Calculated properties

Formula; Space group; Method; Rms displacement along one axis at 298 K (Ba) [Å]; Rms displacement along one axis at 298 K (Te) [Å]; Rms displacement along one axis at 298 K (Se) [Å]
Ba6Te5Se; C2/m; r2SCAN+rVV10; 0.114; 0.115; 0.118